DFT results

Formula, Space group, Case, expt., Theory, Remark, Result
Ti3GaC, Pm-3m, -, -, DFT-r2SCAN, -, mean atomic volume 14.2 A^3/atom
Sc2SiS, Cmcm, -, -, Boltzmann equation in the hybrid HSE06, -, "ratio of coherences' conductivity κ_C to total lattice thermal conductivity at 300 K (Boltzmann equation, HSE06) 1.04 %; mode-averaged phonon linewidth normalized by frequency at 300 K with the HSE06 hybrid functional 0.6 %"
Nd2BC, C2/m, -, -, rev-vdW-DF2, -, E_form -0.33 eV/atom
In2Te, P-3m1, -, -, r²SCAN+rVV10, -, bulk modulus K 31 GPa
chalcopyrite zinc germanium phosphide, I-42d, "gap: own, wavelength: 589, thickness: 500", -, "r²SCAN with independent particles and r²SCANh's gap, where absorption reaches 1 per μm", "by direct transitions alone, 0.54 eV above the indirect gap", optical absorption edge taken at α = 1 μm⁻¹ 2.47 eV
AgScSe2, P-3m1, -, -, "AMSET without the carriers' screening of phonons (r²SCAN's bands fitted to HSE06's, with spin-orbit coupling)", -, "electron mobility at 300 K (AMSET) 31 cm² V⁻¹ s⁻¹; AMSET-calculated power factor (PF) at 300 K, maximised over electron concentration 11.2 μW/(cm K²); n-type Seebeck coefficient S (10¹⁹ cm⁻³, 300 K, AMSET) -338 μV K⁻¹; ZT at optimal n-type doping (T = 300 K, assumed κ_L) 0.25; AMSET electron mobility along the second-best axis at 300 K 38 cm² V⁻¹ s⁻¹; intrinsic electron–polar-phonon scattering rate at 300 K 87.2 per ps"
ZnGa4As4S, R3m, (11-20) surface, -, r²SCAN+rVV10, -, γ_surf 0.80 J/m²
Cu2CdSnTe2S2, C2, -, -, DFT-HSE06, -, mean atomic volume 25.7 A^3/atom
Dy2NiAs2, P63/mmc, -, -, linear response in r²SCAN, -, EPC constant λ 0.22
Rb8SnO6, P63cm, -, -, "a photodiode's simulation (drift-diffusion, with HSE06's gap and AMSET on r²SCAN's bands)", -, photodiode f_3dB 1.14 GHz; bandwidth-efficiency product (BEP) 1.14 GHz; photodiode saturation current density 43.6 A/cm²; QE (λ = 193 nm) 100 %
Zn2Ti3O8, P63mc, -, -, Boltzmann equation in r²SCAN+U, -, "wave-like tunneling fraction of the lattice thermal conductivity at 300 K from the Boltzmann transport equation with r2SCAN+U 21.69 %; lattice thermal conductivity anisotropy κ_max/κ_min at 300 K (r2SCAN+U) 1.43; lattice thermal conductivity along the least conductive direction at 300 K (r2SCAN+U) 3.08 W m⁻¹ K⁻¹; r2SCAN+U average phonon linewidth-to-frequency ratio at 300 K 5.1 %; κ_l,avg (300 K, phonon BTE, r2SCAN+U) 3.96 W m⁻¹ K⁻¹"
La4In2O(001), I4/mmm, -, -, DFT-r2SCAN, -, γ_surf 0.58 J/m²
Cu6TaNbS8, P-4m2, -, -, DFT-HSE06, -, E_form -0.75 eV/atom
Bi2TeS2, Pnma, -, -, r²SCAN+rVV10, -, total magnetic moment per atom 0.00 μB per atom
Sc2S3 (scandium(III) sulfide), Fddd, -, band gap 2.8 eV, DD-r²SCANH, -, calculated band-gap energy 2.23 eV
AgGaTeSe, I212121, -, -, "AMSET without the carriers' screening of phonons (r²SCAN's bands fitted to HSE06's, with spin-orbit coupling)", -, "n-type Seebeck coefficient S (10¹⁹ cm⁻³, 600 K, AMSET) -140 μV K⁻¹; intrinsic electron–polar-phonon scattering rate at 600 K 40.9 per ps; relative contribution of polar optical phonons to electron scattering in the pure crystal at 600 K 92 %; electrical conductivity at an electron concentration of 10¹⁹ cm⁻³ and 600 K (AMSET) 314 S/cm"
ilmenite-type MnSnO3, R-3, -, -, DFT-HSE06, -, calculated min. direct gap 2.46 eV
LaMg4Ag2(211), P42/mnm, -, -, DFT-r2SCAN, -, γ_surf 0.89 J/m²
Rb5CuO2S, P4/mmm, -, -, "Kwant, on bands from HSE06 with spin-orbit coupling", or more, area-specific tunnel resistance at V = 0 5 log₁₀ of Ω cm²
NaC6, P6/mmm, -, -, DFT-r2SCAN, -, mean atomic volume 10.4 A^3/atom
InSnTe3, R-3, -, -, r²SCAN+rVV10, -, bulk modulus K 26 GPa
Pb2Bi2Te5, P-3m1, -, -, r²SCAN+rVV10, -, calculated band-gap energy 0.00 eV
ZnAlSbTe, Pmm2, -, -, DFT-HSE06, -, calculated band-gap energy 1.31 eV
Cu2BeGeS4, I-42m, -, -, r²SCANh, without LO-TO splitting, ω_max(Γ) 554 cm^-1
Cu2Al2Te3Se, C2, -, -, r²SCAN's bands fitted to HSE06's (with spin-orbit coupling), -, band gap used in the calculation (HSE06 with spin-orbit coupling) 1.91 eV
LaAgTiO4, P4/nmm, -, -, DFT-HSE06, -, calculated min. direct gap 3.16 eV; calculated density 6.38 g/cm³; signed distance to the hull of all other phases (positive above) 78 meV/atom
CaVO2, R-3m, -, -, "r²SCAN+U with independent particles and r²SCAN+U's gap, at 589 nm", -, birefringence Δn at 589 nm for a photon energy below the direct gap 0.138; refractive index n at 589 nm (below the direct band gap) 2.36
chalcopyrite magnesium germanium arsenide, -, -, -, DFT-r2SCAN, -, calculated density 4.16 g/cm³; signed distance to the hull of all other phases (positive above) 7 meV/atom; E_coh per atom 3.19 eV/atom
PbInIO6, P312, gap: HSE06, -, "MPB, on r²SCAN with the gap of HSE06", -, min. wavelength for anomalous dispersion (negative β_2) in a waveguide 759 nm
CuCd2GaTe4, I-42m, -, -, DFT-r2SCAN, -, "largest eigenvalue of κ_lat (r2SCAN, phonon BTE, T = 300 K) 4.48 W m⁻¹ K⁻¹"
SrPt3O6, Cmmm, -, -, DFT-HSE06, -, calculated band-gap energy 0.98 eV
Rh3Pb2S2, C2/m, -, -, r²SCAN+rVV10, -, E_form -0.42 eV/atom